First-principles data

interstitial oxygen at the (211) twin boundary in C11b MoSi₂, solute coverage of one atom per 0.85 nm² by r²SCAN (remark: not checked against measurements) -> segregation energy from an interstitial site in bulk MoSi2 (negative if bound) (most stable site) -2.21 eV